Simulation summary

The etch step (*Si)3SiH + H2O(g) + H2O(g) → (*Si)3Si(OH) + H2(g) + H2O(g) (H2O replacing H, with a second H2O as the proton's relay) on H-terminated Si(111) with one H per top-layer Si atom (A = 1.15 nm² per surface cell) was studied in transition-state theory on rev-vdW-DF2//r²SCAN+rVV10 (remark: r2SCAN+rVV10 missed its lab check on barriers), where its log10(k/s⁻¹) from the adsorbed state at 25 °C equals -6.7, its log10(k/s⁻¹) from the adsorbed state at 250 °C equals 0.3 and its log10(k/s⁻¹) from the adsorbed state at 600 °C equals 3.9.
Within transition-state theory on r²SCAN+rVV10, the etch step *Al + *OH + HF(g) → *Al-F + H2O(g) (HF turning OH into H2O) on AlN(0001) with OH (θ = 0.75) and H2O (θ = 0.25) coadsorbed on separate surface Al atoms (A = 1.00 nm² per surface cell) (remark: not checked against measurements; other bonds change too; the polar slab has an unscreened field; the surface is metastable, as it has a lower form) is found to have a log10(k/s⁻¹) from the adsorbed state at 25 °C of 2.3, a log10(k/s⁻¹) from the adsorbed state at 250 °C of 6.5 and a log10(k/s⁻¹) from the adsorbed state at 600 °C of 8.8.
Within transition-state theory on HSE06-D3(BJ)//r²SCAN+rVV10 with a ωB97M-V cluster correction, the reaction GeCl4(g) → GeCl3* + Cl* (dissociative adsorption; GeCl3 goes to the Ge atom and Cl to the Si atom) at the two atoms of one dimer (bare Si and bare Ge) on Si(001)-(2×1) with all other surface sites capped by H (lateral cell area of 2.36 nm²) (remark: r2SCAN+rVV10 missed its lab check on barriers) is found to have a log10(k/s⁻¹) from the adsorbed state at 800 °C of 11.4 and a log10(k/s⁻¹) from the adsorbed state at 1000 °C of 11.6.
Within transition-state theory on HSE06-D3(BJ)//r²SCAN+rVV10, the etch step *HfCl2 + *O + HF(g) + HF(g) → *HfCl2-F + *O-H + HF(g) (HF splitting its H-F bond over HfCl2 and O, with a second HF as the proton's relay) on chlorinated (-111) surface of monoclinic HfO2, with 2.3 terminal and 6.9 bridging Cl per nm² (at a site where one Hf atom starts bonded to O at 1.98, O at 2.03, O at 2.06, O at 2.17, O at 2.31, Cl at 2.42, Cl at 2.73 Å, 1.31 nm² cell) (remark: not checked against measurements; a higher saddle may lie on the way; includes the strain of a crowded layer) is found to have a log10(k/s⁻¹) from the adsorbed state at 25 °C of -13.4, a log10(k/s⁻¹) from the adsorbed state at 250 °C of -3.3 and a log10(k/s⁻¹) from the adsorbed state at 600 °C of 2.1.
Within transition-state theory on rev-vdW-DF2//r²SCAN+rVV10, the reaction Sn (second layer) + Si (top layer) → Sn (top layer) + Si (second layer) (direct exchange between the top two layers; the two bonded atoms swap places directly, with no adatom or vacancy to help) on H-covered Si(001)-2×1 (lateral cell area of 2.36 nm²) (remark: not checked against measurements) is found to have a lg(k/s⁻¹) at 400 °C of -6.3, a lg(k/s⁻¹) at 600 °C of -1.7, a lg(k/s⁻¹) at 800 °C of 1.3 and a lg(k/s⁻¹) at 1000 °C of 3.3.
The etch step *CoCl2 + *Cl → CoCl3(g) (the Co is an adatom, and takes Cl from the terrace) on Co(0001) with 1.2 Cl/nm² on the terrace (A = 0.84 nm² per surface cell) was studied in transition-state theory on r²SCAN+rVV10 (remark: not checked against measurements; a higher saddle may lie on the way; the products lie above the transition state; the saddle may be that of another motion), where its log10[k(25 °C)/s⁻¹] for crossing the barrier equals 7.9, its log10[k(250 °C)/s⁻¹] for crossing the barrier equals 10.1 and its log10[k(600 °C)/s⁻¹] for crossing the barrier equals 11.2.
The reaction O-SiH2I* + H2O + H2O → O-SiH2(OH)* + HI + H2O (co-reactant's ligand exchange; following O-H* + SiH2I2 → O-SiH2I* + HI; the grafted Si is bonded to one O of the surface) on α-cristobalite SiO2(101) with 4.9 single silanols per nm² (1.63 nm² cell) was studied in transition-state theory on r²SCAN+rVV10 (remark: this method missed its lab check on barriers; a higher saddle may lie on the way; the products lie above the transition state), where its lg(k/s⁻¹), intermediate → TS, at 100 °C equals 5.4, its lg(k/s⁻¹), intermediate → TS, at 200 °C equals 7.2, its lg(k/s⁻¹), intermediate → TS, at 300 °C equals 8.4 and its lg(k/s⁻¹), intermediate → TS, at 400 °C equals 9.3.
Within transition-state theory on HSE06-D3(BJ)//r²SCAN+rVV10, the reaction HfCl4 → HfCl3* + Cl* (dissociative adsorption) on bare InP(110) surface (lateral cell area of 1.47 nm²) (remark: r2SCAN+rVV10 missed its lab check on barriers) is found to have a log10(k/s⁻¹) from the adsorbed state at 100 °C of 6.5, a log10(k/s⁻¹) from the adsorbed state at 200 °C of 7.8, a log10(k/s⁻¹) from the adsorbed state at 300 °C of 8.7 and a log10(k/s⁻¹) from the adsorbed state at 400 °C of 9.3.
Within transition-state theory on HSE06-D3(BJ)//r²SCAN+rVV10, the reaction NH3(g) → NH2* + H* (dissociative adsorption; NH2 goes to the Ga atom and H to the N atom) at two bonded surface atoms (bare Ga and bare N) on Sc-substituted bare GaN(10-10) (single Sc, nearest same-type top-layer site not bonded to the reaction site) (lateral cell area of 1.32 nm²) (remark: r2SCAN+rVV10 missed its lab check on barriers; the adsorbed state is at another site) is found to have a log10(k/s⁻¹) from the adsorbed state at 700 °C of 9.1, a log10(k/s⁻¹) from the adsorbed state at 900 °C of 9.9 and a log10(k/s⁻¹) from the adsorbed state at 1100 °C of 10.4.
Within transition-state theory on r²SCAN+rVV10, the reaction SiH2* → Si* + H2(g) (elimination from an adsorbed fragment; the group's H leaves with one of its own H atoms) bridging neighbouring atoms of two dimers in one row (Ge and Ge) on otherwise clean Ge(001)-(2×1) surface (lateral cell area of 2.56 nm²) (remark: not checked against measurements) is found to have a lg(k/s⁻¹) at 300 °C of -2.6, a lg(k/s⁻¹) at 400 °C of -0.2 and a lg(k/s⁻¹) at 500 °C of 1.6.
Within transition-state theory on r²SCAN+rVV10, the reaction AlMe* → Al* + Me* (further dissociation; following AlMe3 → AlMe2* + Me* and then AlMe2* → AlMe* + Me*; the grafted Al is bonded to four Mo of the surface) on clean molybdenum (110) surface (lateral cell area of 1.12 nm²) (remark: not checked against measurements) is found to have a lg(k/s⁻¹) at 100 °C of 1.8, a lg(k/s⁻¹) at 200 °C of 3.9, a lg(k/s⁻¹) at 300 °C of 5.2 and a lg(k/s⁻¹) at 400 °C of 6.2.
Within transition-state theory on ωB97M-V//r²SCAN+rVV10, the reaction N-H* + Ti(NMe2)4 → N-Ti(NMe2)3* + HNMe2 (first ligand exchange) on β-Si3N4(0001) with mixed NH2 (6.0 per nm²) and NH (6.0 per nm²) termination (lateral cell area of 1.50 nm²) (remark: r2SCAN+rVV10 missed its lab check on barriers) is found to have a log10(k/s⁻¹) from the adsorbed state at 100 °C of -4.2, a log10(k/s⁻¹) from the adsorbed state at 200 °C of -0.6, a log10(k/s⁻¹) from the adsorbed state at 300 °C of 1.7 and a log10(k/s⁻¹) from the adsorbed state at 400 °C of 3.4.
Within transition-state theory on HSE06-D3(BJ)//r²SCAN+rVV10, the reaction O-H* + CoCp2 → O-Co(C5H5)* + CpH (first ligand exchange) on hydroxylated α-Al2O3(0001), with 15.3 bridging OH per nm² (1.37 nm² cell) (remark: r2SCAN+rVV10 missed its lab check on barriers; a higher saddle may lie on the way; a lower path may exist; a spin crossing wasn't calculated; its electronic state is in doubt; the path was followed in a higher electronic state) is found to have a log10(k/s⁻¹) from the adsorbed state at 100 °C of -16.5, a log10(k/s⁻¹) from the adsorbed state at 200 °C of -10.3, a log10(k/s⁻¹) from the adsorbed state at 300 °C of -6.3 and a log10(k/s⁻¹) from the adsorbed state at 400 °C of -3.4.
Within transition-state theory on ωB97M-V//r²SCAN+rVV10, the reaction Cl* + H* → HCl(g) (recombinative desorption) at an atom of a step's edge and a top atom bonded to it (Si-Cl and C-H) on otherwise hydrogen-terminated 4H-SiC(000-1) surface with steps one bilayer high (lateral cell area of 2.62 nm²) (remark: r2SCAN+rVV10 missed its lab check on barriers; the products lie above the transition state; the saddle may be that of another motion) is found to have a lg(k/s⁻¹) at 1100 °C of 1.8, a lg(k/s⁻¹) at 1350 °C of 3.9 and a lg(k/s⁻¹) at 1600 °C of 5.4.
The reaction H* + H* → H2(g) (recombinative desorption) at neighbouring atoms of two dimers in one row (Ge-H and Ge-H) on H-covered Ge(001)-2×1, with one As atom as the first atom's partner in its dimer (no H on As, 2.56 nm² cell) was studied in transition-state theory on r²SCAN+rVV10 (remark: this method missed its lab check on barriers), where its lg(k/s⁻¹) at 300 °C equals -0.8, its lg(k/s⁻¹) at 400 °C equals 1.3 and its lg(k/s⁻¹) at 500 °C equals 2.8.
Within transition-state theory on HSE06-D3(BJ)//r²SCAN+rVV10, the reaction O-H* + MoO2Cl2 → O-MoO2Cl* + HCl (first ligand exchange) on hydroxylated bixbyite In2O3(111), with 3.4 bridging OH per nm² (1.78 nm² cell) (remark: r2SCAN+rVV10 missed its lab check on barriers; a more strongly bound state lies off this path; the products lie above the transition state) is found to have a log10(k/s⁻¹) from the adsorbed state at 100 °C of 5.0, a log10(k/s⁻¹) from the adsorbed state at 200 °C of 6.7, a log10(k/s⁻¹) from the adsorbed state at 300 °C of 7.8 and a log10(k/s⁻¹) from the adsorbed state at 400 °C of 8.5.
The reaction SiH2Cl2(g) → SiH2Cl* + Cl* (dissociative adsorption; SiH2Cl goes to the Ge atom and Cl to the Si atom) at the two atoms of one dimer (bare Si and bare Ge) on otherwise H-covered Si0.75Ge0.25(001)-2×1, strained to the lattice of Si (−1.0%) (2.36 nm² cell) was studied in transition-state theory on r²SCAN+rVV10 (remark: this method missed its lab check on barriers; a barrierless path may exist; one random arrangement of the alloy), where its log10(k/s⁻¹) from the adsorbed state at 800 °C equals 11.1 and its log10(k/s⁻¹) from the adsorbed state at 1000 °C equals 11.2.
The ligand transfer F* + AlH(CH3)2 → H* + AlF(CH3)2, which hands H to a top Zn atom (originally bonded to 4 F and 1 O) on fluorinated wurtzite ZnO (10-10) surface with an F coverage of 11.9 nm⁻² (A = 1.34 nm² per surface cell) was studied in transition-state theory on r²SCAN+rVV10 (remark: this method missed its lab check on barriers; a lower path may exist; the products lie above the transition state; the surface is metastable, as it has a lower form), where its log10(k/s⁻¹) from the adsorbed state at 150 °C equals 7.6, its log10(k/s⁻¹) from the adsorbed state at 250 °C equals 8.7 and its log10(k/s⁻¹) from the adsorbed state at 350 °C equals 9.5.
Within transition-state theory on RPBE//r²SCAN+rVV10, the reaction NH2* + H* → NH3(g) (recombinative desorption) at two neighbouring top atoms (Ga-NH2 and Ga-H) on otherwise hydrogen-covered GaN(0001) surface (H on 3 of every 4 surface atoms, 1.05 nm² slab cell) (remark: r2SCAN+rVV10 missed its lab check on barriers; the products lie above the transition state; the surface rearranged as it relaxed) is found to have a lg(k/s⁻¹) at 700 °C of 6.8, a lg(k/s⁻¹) at 900 °C of 8.0 and a lg(k/s⁻¹) at 1100 °C of 8.9.
Within transition-state theory on RPBE//r²SCAN+rVV10, the reaction O-H* + O-Zr(NEtMe)3* → (O)2Zr(NEtMe)2* + HNEtMe (later ligand exchange; following O-H* + Zr(NEtMe)4 → O-Zr(NEtMe)3* + HNEtMe; the grafted Zr is bonded to two O of the surface) on hydroxylated m-ZrO2(-111), OH_br density = 4.5 nm⁻² (br = bridging) (lateral cell area of 1.33 nm²) (remark: r2SCAN+rVV10 missed its lab check on barriers; the products lie above the transition state) is found to have a lg(k/s⁻¹) at 100 °C of 6.6, a lg(k/s⁻¹) at 200 °C of 8.0, a lg(k/s⁻¹) at 300 °C of 8.9 and a lg(k/s⁻¹) at 400 °C of 9.6.
The etch step *WO2 + *O → WO3(g) (the W is an adatom, and takes O from the terrace) on W(110) with 3.5 O/nm² on the terrace (A = 1.13 nm² per surface cell) was studied in transition-state theory on RPBE//r²SCAN+rVV10 (remark: not checked against measurements; the products lie above the transition state), where its log10[k(25 °C)/s⁻¹] for crossing the barrier equals 0.8, its log10[k(250 °C)/s⁻¹] for crossing the barrier equals 6.2 and its log10[k(600 °C)/s⁻¹] for crossing the barrier equals 9.0.